Calculated properties

[r2SCAN] IrSi in Pnma, dissolved Mn, rich limits set by the pure elements or spontaneous vacancies, ignoring other compounds (remark: this method missed its lab check): activation energy for Ir-vacancy-mediated diffusion at equilibrium under Ir-rich conditions, referenced to the most stable site = 4.38 eV, Si-rich equilibrium activation enthalpy of diffusion via V_Ir, with its most stable site as the zero of energy = 2.86 eV